Compound & Case & Theory & Remark & Mean size of the quadrupole coupling C_Q of ¹¹⁵In (over all) [MHz] & Mean size of the quadrupole coupling C_Q of ¹¹⁵In (over the 6 bonded to 5 O) [MHz] \\
\hline
a-InGaZnO (In:Ga:Zn = 1:3:6) & 7 In atoms, pristine structure from quench run 8 & r2SCAN & such values missed their lab check, which had only other elements; a learned potential made the glass & 219 & 224 \\